Simulation summary

Within r²SCAN, a Hf atom occupying a Sn lattice site in Ruddlesden-Popper barium orthostannate in I4/mmm, no. 139 (on 1 of 5 sublattice sites) is found to have an a-axis lattice constant of 4.156 angstrom, a lattice parameter c of 13.36 angstrom, an average distance from the dopant site to its 6 nearest neighbors of 2.084 angstrom and a ΔV/V (per-atom volumes) of 0.249 %. Within PET-MAD-S 1.6 (machine-learned potential), a Br atom occupying a Se lattice site (site 1 of 3) in SSc4Se5 in C2/m, no. 12 (on 1 of 15 sublattice sites) is found to have a substitution energy E_sub of -0.1 eV. Within HSE06+D3, an atomically thin sheet of SSeSn in P2/m, no. 10 (1L) is found to have a mean nearest-neighbour (NN) spacing of 2.607 angstrom, a thickness t measured between outermost atomic centres of 3.206 angstrom, an a-axis lattice constant of 3.732 angstrom and a b of 12.90 angstrom. Cu4Ni in I4/m, no. 87 was studied in r²SCAN+rVV10, where its formation energy per atom equals 0.0 eV per atom. A Mn atom occupying a Fe lattice site (site 2 of 3) in Fe3Li4NbO12 in P2, no. 3 (on 1 of 6 sublattice sites) was studied in PBEsol+DMFT (remark: not the ground state), where its maximum dynamically screened moment of a d shell in the paramagnetic state equals 2.840 μB and its largest equal-time local magnetic moment of any d shell equals 3.106 μB. Within PBEsol, the HfMoSb4(010) surface in Cm, no. 8 (3.6 Å thick film) is found to have a surface formation energy of 1.1 J m⁻². Within PBEsol, irarsite (AsIrS) in P2_13, no. 198 is found to have a formation energy per atom of -0.7 eV per atom. the CoPd3(100) surface in I4/mmm, no. 139 (7.6 Å thick film) was studied in HSE06, where its density of states N(E) averaged over approximately E_F ± 0.2 eV equals 0.345 states/eV per atom, its spin polarisation near the Fermi level equals -40.61 % and its maximum spin magnetic moment on a single atom equals 2.638 μB. Within HSE06, BiGaSb2Te6 in P1, no. 1 (remark: doubtful: the cell's symmetry or starting geometry may have kept it from a lower structure) is found to have a density of states N(E) averaged over approximately E_F ± 0.4 eV of 0.129 states/eV per atom. Within PBEsol, Mo2NbSe8V in Pmm2, no. 25 (remark: doubtful: it includes the strain energy of another functional's geometry) is found to have a formation energy per atom of -0.7 eV per atom. Within r²SCAN, the AuCuRb2Te2(010) surface in C2/m, no. 12 (8.1 Å thick film) is found to have a surface formation energy of 0.3 J m⁻². Within r²SCAN, a Br atom occupying a Se lattice site (site 4 of 4) in GeKLaSe4 in P2_1, no. 4 (on 1 of 16 sublattice sites) is found to have an a-axis lattice constant of 7.003 angstrom, a b of 7.191 angstrom, a lattice parameter c of 9.034 angstrom, a mean separation between the doped site and its nearest neighbour (NN) of 2.897 angstrom and a ΔV/V (per-atom volumes) of 1.350 %. Within HSE06, a Si atom occupying an Al lattice site in Al2LaMgPt4 in R-3m, no. 166 (on 1 of 8 sublattice sites) is found to have a substitution energy E_sub of 0.7 eV. MoReSe6Ta in Cm, no. 8 was studied in LDA, where its computed direct band gap equals 0.993 eV. the Cd2Hg2SSe3(11-20) surface in P3m1, no. 156 (10.7 Å thick film) was studied in HISS, where its ionization potential equals 6.4 eV. An atomically thin sheet of In6S2Se3Te was studied in r²SCAN+D3(BJ)-ATM+SOC (remark: doubtful), where its CBM depth below vacuum equals 4.2 eV. Within PBEsol, the C2Nb2V(001) surface in C2/m, no. 12 (22.1 Å thick film) is found to have a density of states N(E) averaged over approximately E_F ± 0.2 eV of 0.568 states/eV per atom. Al3As8B4In in Cm, no. 8 was studied in PBEsol+D3(BJ), where its density of states N(E) averaged over approximately E_F ± 0.4 eV equals 0.087 states/eV per atom. Within HSE06, the (10-10) surface of FrMnBr3 in P63/mmc (6.6 Å film) (remark: not the ground state) is found to have a CBM depth below vacuum of 1.8 eV. Within PBEsol, CaGa2La2Ni4 in C2/m, no. 12 (remark: without LO-TO splitting) is found to have a maximum zone-center phonon frequency (no LO-TO splitting) of 282 cm^-1. Within HSE06, a Tl atom occupying a Cd lattice site (site 3 of 5) in Cd5S5TeZn in P3m1, no. 156 (on 1 of 20 sublattice sites) (remark: doubtful) is found to have a net μ_spin per cell of 0.500 μB and a maximum spin magnetic moment on a single atom of 0.131 μB. Cu2AgSn3Sb3 in R3 was studied in HSE06 (remark: doubtful: it includes the strain energy of another functional's geometry), where its alloy formation enthalpy from the P3m1 parent compounds CuSnSb and AgSnSb equals 12.28 meV per atom. Within MACE-MPA-0 (machine-learned potential), a Cs atom occupying a Ba lattice site in Ruddlesden-Popper Ba2O4Zr (on 1 of 10 sublattice sites) is found to have a substitution energy E_sub of 3.2 eV. Within r²SCAN+SOC, a neutral vacancy on the Ca sublattice in CaPPt in P-3m1, no. 164 (54-site supercell, all Δμ = 0 relative to the elemental phases) (remark: doubtful: it includes the strain energy of another functional's geometry) is found to have a defect formation enthalpy ΔH_f of 4.6 eV. A (001)-oriented film of nickel monosilicide (thickness of about 11 Å, with substitution of the outermost Ni by Pt) was studied in PBEsol, where its density of states N(E) averaged over approximately E_F ± 0.2 eV equals 0.331 states/eV per atom. Within GAM, the Cu5Pt4(001) surface in I4/mmm, no. 139 (7.6 Å thick film) is found to have a density of states N(E) averaged over approximately E_F ± 0.2 eV of 0.843 states/eV per atom. A neutral vacancy on the Te sublattice in InNi5Te in P4/mmm, no. 123 (28-site supercell, all Δμ = 0 relative to the elemental phases) was studied in HSE06 (remark: doubtful: it includes the strain energy of another functional's geometry), where its defect formation enthalpy ΔH_f equals 3.7 eV. AuC4Nb8Sn3 in Imm2, no. 44 was studied in HSE06, where its formation energy per atom equals -0.6 eV per atom. An Y atom occupying a Hf lattice site in half-Heusler HfIrSb (on 1 of 16 sublattice sites) was studied in r²SCAN, where its substitution energy E_sub equals 0.3 eV. the FeNi2Rh(100) surface in I4/mmm, no. 139 (5.3 Å thick film) was studied in HSE12s, where its total magnetic moment per atom equals 1.6 Bohr magnetons per atom. the BiLa2Te(001) surface in I4_1/amd, no. 141 (9.7 Å thick film) was studied in LDA (remark: doubtful), where its electron work function equals 3.4 eV. A Mo atom occupying a Cr lattice site in Ag2CrPd9 in P4/mmm, no. 123 (on 1 of 4 sublattice sites) was studied in r²SCAN (remark: not the ground state), where its density of states N(E) averaged over approximately E_F ± 0.4 eV equals 0.972 states/eV per atom, its spin polarisation near the Fermi level equals 15.89 % and its maximum spin magnetic moment on a single atom equals 3.330 μB.